Calculated properties

Fm-3m AgCl(111) on F-43m GaAs(111)B, fit 3 / r2SCAN+rVV10 / work of separation per unit area 0.911 J m-2 / minimum distance across the interface d_min 2.33 angstrom / interface dipole barrier 0.476 eV
Hf₅Si₃(101̄0)/MgPd(110) / r2SCAN+rVV10 / work of separation per unit area 3.26 J m-2 / minimum distance across the interface d_min 2.72 angstrom / contact potential difference Φ(film) − Φ(substrate) -0.262 eV
I4/mmm In(101) on P-3m1 ZrTe2(0001) / r2SCAN+rVV10 / work of separation per unit area 0.540 J m-2 / minimum distance across the interface d_min 3.14 angstrom / contact potential difference Φ(film) − Φ(substrate) -1.02 eV
Ca₂Ta₂O₇(100)/cubic BN(110) / r2SCAN+rVV10 / work of separation per unit area 1.12 J m-2 / minimum distance across the interface d_min 1.41 angstrom / interface dipole barrier 0.0329 eV
I41/amd TiO2(112) on P41212 MgAs4(100) / r2SCAN+rVV10 / work of separation per unit area 0.533 J m-2 / minimum distance across the interface d_min 1.97 angstrom / interface dipole barrier 0.754 eV
Ni₂In₃(011̄1)/TiN(100), coincidence cell 2 / r2SCAN+rVV10 / work of separation per unit area 1.24 J m-2 / minimum distance across the interface d_min 1.93 angstrom / contact potential difference Φ(film) − Φ(substrate) 1.45 eV
P6/mmm NbB2(10-11) on I4/mcm CuAl2(110) / r2SCAN+rVV10 / work of separation per unit area 2.53 J m-2 / minimum distance across the interface d_min 2.17 angstrom / contact potential difference Φ(film) − Φ(substrate) -0.0774 eV
TlAgTe(101)/SnO₂(101) / r2SCAN+rVV10 / work of separation per unit area 0.919 J m-2 / minimum distance across the interface d_min 2.35 angstrom / interface dipole barrier -1.37 eV
Bi₂TeO₆(010)/SrO₂(001) / r2SCAN+rVV10 / work of separation per unit area 0.777 J m-2 / minimum distance across the interface d_min 2.38 angstrom / interface dipole barrier 2.19 eV
BaZnOS(110)/TiO₂(110) (P4₂/mnm) / r2SCAN+rVV10 / work of separation per unit area 1.73 J m-2 / minimum distance across the interface d_min 1.95 angstrom / interface dipole barrier -1.74 eV
Pm-3n V3Ge(100) on I4/mmm Ca4Bi2O(001) / r2SCAN+rVV10 (remark: this method failed a lab check: work of separation) / work of separation per unit area 1.97 J m-2
TaP(101)/Ca₃GeO(110) / r2SCAN+rVV10 (remark: this method failed a lab check: work of separation) / work of separation per unit area 2.21 J m-2
Nb₃Si₂(111)/K₂O(110) / r2SCAN+rVV10 (remark: this method failed a lab check: work of separation) / work of separation per unit area 1.52 J m-2
Cu(100)/hexagonal MoTe₂(0001) / r2SCAN+rVV10 (remark: this method failed a lab check: work of separation) / work of separation per unit area 1.06 J m-2
P-6m2 ZrTe(10-10) on Pm-3m Cu3Au(110), fit 4 / r2SCAN+rVV10 / work of separation per unit area 1.26 J m-2 / minimum distance across the interface d_min 2.68 angstrom / contact potential difference Φ(film) − Φ(substrate) -0.142 eV
Mg(0001)/Tm(0001) / r2SCAN+rVV10 / work of separation per unit area 1.94 J m-2 / minimum distance across the interface d_min 3.10 angstrom / contact potential difference Φ(film) − Φ(substrate) 0.460 eV
Pd₃Te₂(110)/trigonal La₂O₃(0001) / r2SCAN+rVV10 (remark: this method failed a lab check: work of separation) / work of separation per unit area 0.830 J m-2
rhombohedral GeTe(112̄0)/BaZrO₃(110) / r2SCAN+rVV10 / work of separation per unit area 1.16 J m-2 / minimum distance across the interface d_min 1.89 angstrom / interface dipole barrier 1.50 eV
BaMoO₃(111)/As(0001) / r2SCAN+rVV10 / work of separation per unit area 1.82 J m-2 / minimum distance across the interface d_min 2.50 angstrom / contact potential difference Φ(film) − Φ(substrate) -0.480 eV
Ra(110)/Ta₅Ge₃(110) / r2SCAN+rVV10 / work of separation per unit area 1.85 J m-2 / minimum distance across the interface d_min 3.21 angstrom / contact potential difference Φ(film) − Φ(substrate) -2.39 eV
hexagonal MoS₂(0001)/CaB₂O₄(001) / r2SCAN+rVV10 / work of separation per unit area 0.287 J m-2 / minimum distance across the interface d_min 2.97 angstrom / interface dipole barrier -0.102 eV
LaAsTe(001)/RbI(100) / r2SCAN+rVV10 / work of separation per unit area 0.421 J m-2 / minimum distance across the interface d_min 3.41 angstrom / interface dipole barrier 0.852 eV
R-3m RbLaSe2(0001) on P-3m1 Pr2O3(01-11), fit 2 / r2SCAN+rVV10 / work of separation per unit area 0.184 J m-2 / minimum distance across the interface d_min 2.91 angstrom / interface dipole barrier -0.482 eV
P-3m1 Ta2C(0001) on P63/mmc Ti2AlN(0001) / r2SCAN+rVV10 / work of separation per unit area 6.13 J m-2 / minimum distance across the interface d_min 2.97 angstrom / contact potential difference Φ(film) − Φ(substrate) 0.232 eV
ScSe(100)/Sb₂Se₃(100) / r2SCAN+rVV10 (remark: this method failed a lab check: work of separation) / work of separation per unit area 0.855 J m-2
BaZrO₃(110)/AlInP₂(100) [zincblende (110)], coincidence cell 2 / r2SCAN+rVV10 / work of separation per unit area 1.83 J m-2 / minimum distance across the interface d_min 1.79 angstrom / interface dipole barrier -1.37 eV
P4/nmm NaMgAs(001) on P42/nmc ZrO2(001) / r2SCAN+rVV10 / work of separation per unit area 0.462 J m-2 / minimum distance across the interface d_min 2.23 angstrom / interface dipole barrier -1.14 eV
MgWO₄(010)/CuInS₂(101) / r2SCAN+rVV10 / work of separation per unit area 0.436 J m-2 / minimum distance across the interface d_min 2.05 angstrom / interface dipole barrier -0.392 eV
TiRe(111)/WC(101̄1) / r2SCAN+rVV10 / work of separation per unit area 5.84 J m-2 / minimum distance across the interface d_min 2.06 angstrom / contact potential difference Φ(film) − Φ(substrate) 0.220 eV
Na(111)/Nd(0001), coincidence cell 2 / r2SCAN+rVV10 / work of separation per unit area 0.908 J m-2 / minimum distance across the interface d_min 3.53 angstrom / contact potential difference Φ(film) − Φ(substrate) -0.782 eV
BP(110)/AlP(110) / r2SCAN+rVV10 / work of separation per unit area 1.84 J m-2 / minimum distance across the interface d_min 1.96 angstrom / interface dipole barrier 0.896 eV
MoB₂(011̄2)/HfC(100) / r2SCAN+rVV10 / work of separation per unit area 2.57 J m-2 / minimum distance across the interface d_min 1.64 angstrom / contact potential difference Φ(film) − Φ(substrate) 0.274 eV